Q: What does PET-OMAD-S (machine-learned potential) give for As2 Ga1 In2 P1 (space group P3m1) (remark: without LO-TO splitting)?
A: The highest Γ-point phonon frequency is 312 cm^-1.

Q: What does PBEsol give for Ge1 Pd1 (space group P63/mmc) (started as NiAs type) (remark: doubtful: it includes the strain energy of another functional's geometry)?
A: The ΔE relative to Pnma is 99.69 meV atom⁻¹.